VMoSSeTe2 (P3m1), 1 + 1 superlattice; HSE06; maximum local spin moment 1.167 μ_B
Ba2ZrSnO6 (barium zirconium tin oxide) (No. 123); rigid-ion Morse (force field); mean atomic volume 14.4 Å3/atom
ordered CsSn0.5Ge0.5Br3 (No. 123), (1+1) SL; LAK; direction-averaged hole mass m_h (harmonic mean) 0.058 m_0
FeCoSb2PS (No. 6), (1+1) SL; LDA; magnetic moment 0.12 μ_B/atom